According to r2SCAN meta-GGA, trigonal CrMnSb$_{2}$ (P$\bar{3}$m1) has a plasma frequency ω$_{p}$ of 4.45 eV, a √⟨v_F²⟩ of 6.69 ×10⁵ m/s, an interconnect figure of merit ρλ of 18.0 ×10⁻¹⁶ Ω m², a lowest plasma frequency ω$_{p}$ of 4.32 eV, a ħω_p (max) of 4.51 eV and a ρλ product along the best axis of 17.6 ×10⁻¹⁶ Ω m².
At the r2SCAN meta-GGA level, hexagonal DyCuSn (P6$_{3}$/mmc) shows a plasma frequency ω$_{p}$ of 3.14 eV, a √⟨v_F²⟩ of 5.53 ×10⁵ m/s, an interconnect figure of merit ρλ of 29.4 ×10⁻¹⁶ Ω m², a lowest plasma frequency ω$_{p}$ of 2.19 eV, a ħω_p (max) of 3.52 eV and a ρλ product along the best axis of 25.1 ×10⁻¹⁶ Ω m².
At the r2SCAN meta-GGA level, rhombohedral Sc$_{4}$PtCu$_{2}$Al (R$\bar{3}$m) shows a plasma frequency ω$_{p}$ of 3.84 eV, a √⟨v_F²⟩ of 3.74 ×10⁵ m/s, an interconnect figure of merit ρλ of 13.4 ×10⁻¹⁶ Ω m², a lowest plasma frequency ω$_{p}$ of 3.20 eV, a ħω_p (max) of 4.13 eV and a ρλ product along the best axis of 11.9 ×10⁻¹⁶ Ω m².
According to r2SCAN meta-GGA, ScZrGa (I4mm) has a plasma frequency ω$_{p}$ of 3.68 eV, a √⟨v_F²⟩ of 4.13 ×10⁵ m/s, an interconnect figure of merit ρλ of 15.8 ×10⁻¹⁶ Ω m², a lowest plasma frequency ω$_{p}$ of 2.35 eV, a ħω_p (max) of 4.19 eV and a ρλ product along the best axis of 12.7 ×10⁻¹⁶ Ω m².
According to r2SCAN meta-GGA, tetragonal WMnAl$_{2}$ (P4mm) has a plasma frequency ω$_{p}$ of 3.04 eV, a √⟨v_F²⟩ of 4.42 ×10⁵ m/s, an interconnect figure of merit ρλ of 23.9 ×10⁻¹⁶ Ω m², a lowest plasma frequency ω$_{p}$ of 1.71 eV, a ħω_p (max) of 3.52 eV and a ρλ product along the best axis of 18.0 ×10⁻¹⁶ Ω m².
According to r2SCAN meta-GGA, hexagonal Hf$_{3}$Pd$_{2}$ZnAl$_{3}$ (P$\bar{6}$2m) has a plasma frequency ω$_{p}$ of 3.04 eV, a √⟨v_F²⟩ of 3.78 ×10⁵ m/s, an interconnect figure of merit ρλ of 21.1 ×10⁻¹⁶ Ω m², a lowest plasma frequency ω$_{p}$ of 2.31 eV, a ħω_p (max) of 4.13 eV and a ρλ product along the best axis of 12.6 ×10⁻¹⁶ Ω m².
According to r2SCAN meta-GGA, tetragonal Zn$_{5}$Ga (P4/mmm) has a plasma frequency ω$_{p}$ of 10.22 eV, a √⟨v_F²⟩ of 14.7 ×10⁵ m/s, an interconnect figure of merit ρλ of 7.25 ×10⁻¹⁶ Ω m², a lowest plasma frequency ω$_{p}$ of 9.25 eV, a ħω_p (max) of 10.68 eV and a ρλ product along the best axis of 6.76 ×10⁻¹⁶ Ω m².
At the r2SCAN meta-GGA level, cubic BaPd$_{3}$Rh$_{4}$O$_{12}$ (Im$\bar{3}$) shows a plasma frequency ω$_{p}$ of 1.47 eV, a √⟨v_F²⟩ of 1.38 ×10⁵ m/s, an interconnect figure of merit ρλ of 35.1 ×10⁻¹⁶ Ω m² and a charge-current spin polarization P$_{j}$ of -41 %.
According to r2SCAN meta-GGA, monoclinic Y$_{3}$Pd$_{4}$In$_{7}$ (C2/m) has a plasma frequency ω$_{p}$ of 3.54 eV, a √⟨v_F²⟩ of 4.98 ×10⁵ m/s, an interconnect figure of merit ρλ of 20.9 ×10⁻¹⁶ Ω m², a lowest plasma frequency ω$_{p}$ of 2.57 eV, a ħω_p (max) of 4.79 eV and a ρλ product along the best axis of 11.6 ×10⁻¹⁶ Ω m².
According to r2SCAN meta-GGA, tetragonal BaSr$_{5}$Zn$_{4}$ (P4/mmm) has a plasma frequency ω$_{p}$ of 3.48 eV, a √⟨v_F²⟩ of 4.62 ×10⁵ m/s, an interconnect figure of merit ρλ of 20.6 ×10⁻¹⁶ Ω m², a lowest plasma frequency ω$_{p}$ of 2.17 eV, a ħω_p (max) of 3.97 eV and a ρλ product along the best axis of 16.0 ×10⁻¹⁶ Ω m².
At the r2SCAN meta-GGA level, Al5Ge (Cmmm) shows a plasma frequency ω$_{p}$ of 10.60 eV, a √⟨v_F²⟩ of 13.7 ×10⁵ m/s, an interconnect figure of merit ρλ of 6.33 ×10⁻¹⁶ Ω m², a lowest plasma frequency ω$_{p}$ of 10.22 eV, a ħω_p (max) of 10.89 eV and a ρλ product along the best axis of 6.01 ×10⁻¹⁶ Ω m².
At the r2SCAN meta-GGA level, tetragonal NiCu$_{3}$ (I4/mmm) shows a plasma frequency ω$_{p}$ of 6.22 eV, a √⟨v_F²⟩ of 6.37 ×10⁵ m/s, an interconnect figure of merit ρλ of 8.27 ×10⁻¹⁶ Ω m², a lowest plasma frequency ω$_{p}$ of 6.06 eV, a ħω_p (max) of 6.53 eV and a ρλ product along the best axis of 7.33 ×10⁻¹⁶ Ω m².